DFT results

| Formula | Space group | Method | Result |
|---|---|---|---|
| Mn2Ba2OSe2F2 | I4/mmm | DFT (r2SCAN) | number of 4p electrons per selenium atom in filled states 5.2; normalized first moment of the occupied Se 4p projected density of states about the VBM -2.78 eV; number of 2p electrons per fluorine atom in filled states 5.7; normalized first moment of the occupied F 2p projected density of states about the VBM -5.43 eV |
| FeB-type PtY | - | DFT (r2SCAN) | bare conduction-electron plasma energy Ep 3.87 eV; smallest eigenvalue of the unscreened plasma frequency tensor 3.13 eV; first (lowest) plasmon energy 12.60 eV; solar absorptivity of the opaque material 45 %; visible transmittance T_vis at a film thickness of 10 nm 33 %; spectral width of the hyperbolic regime 0.00 eV |
| InAu5Ba | R-3m | DFT (r2SCAN) | nearest-neighbour Au–In distance 2.69 Å; nearest-neighbour Au–Au distance 2.83 Å; nearest-neighbour Ba–Au distance 3.27 Å |
| Ni6SrAs2 | P4/mmm | DFT (r2SCAN) | compression modulus 92 GPa |